First-principles data

| Crystal | Space group | Functional | 2p orbital population per F atom (occupied states) | Mean energy of the filled fluorine 2p states measured from the valence band edge [eV] |
|---|---|---|---|---|
| NaZnSO₄F | C2/c | DFT (r2SCAN) | 5.8 | -3.22 |